Simulation summary

Crystal; Space group; Functional; d ln M/d ln V; B [GPa]
Zr6CrTe2; P-62m, hexagonal; r2SCAN meta-GGA; 1.87; 105
YCoRhGe2; I-4m2; r2SCAN meta-GGA; 2.66; 128